Computed values

With HSE06, we obtain for Sr₃La(CN₂)₂F₅ [No. 8] a calculated band gap of 5.42 eV. Calculations on YFeH4 [Cmcm] with r²SCAN+rVV10 (remark: the crystal is unstable) yield an energy to give off H2 of -0.33 eV per molecule. With r2SCAN, we obtain for a (110)-oriented surface of NiSi₂ [No. 225] (nonmagnetic calculation) a surface energy of 1.22 J/m². With r2SCAN, we obtain for Ra₈Bi₄O₁₇ [No. 8] a formation energy of -2.09 eV per atom. Calculations on a (110)-oriented surface of RhCu₈ [No. 139] with PBEsol yield a surface energy of 1.85 J/m². Calculations on Fe₉O₁₀ [No. 2] with r²SCAN+U, by a search for non-collinear orders yield a net moment with spins free to turn of 0.00 μB per formula unit. Calculations on ThSn [No. 225] with r2SCAN yield a density of 8.79 g/cm³, a cohesive energy of 5.23 eV/atom and a states at Fermi level of 0.27 per eV per atom. With HSE06, we obtain for Pd₂Se₃ [No. 166] a calculated band gap of 0.00 eV. Calculations on a (001)-oriented surface of Ag₂HgSnSeS₃ [No. 8] with r2SCAN (remark: may be polar) yield a surface energy of 0.82 J/m². With HSE06+D3, we obtain for chalcopyrite CuGaTe₂ a volume of 26.2 Å³ per atom. Calculations on TcOs₃ [No. 194] with r2SCAN yield a density of 19.78 g/cm³, an energy above competing phases of -14 meV/atom, a cohesive energy of 7.67 eV/atom and a states at Fermi level of 0.64 per eV per atom. Calculations on V₇W₂Mo₂ [No. 12] with r2SCAN yield a formation energy of -0.08 eV per atom. With r²SCAN+U, we obtain for a (21-31)-oriented surface of Y₃MoO₆ [No. 148] a surface energy of 1.43 J/m². Calculations on Sm₂O₂Se [No. 164] with HSE06 (remark: 4f levels left out) yield a calculated band gap of 3.11 eV. Calculations on a (01-13)-oriented surface of TiTa₂Fe₈Al [No. 156] with r2SCAN yield a surface energy of 2.60 J/m². With r2SCAN, we obtain for a (0001)-oriented surface of Ti₅Si₃ [No. 193] a surface energy of 2.15 J/m².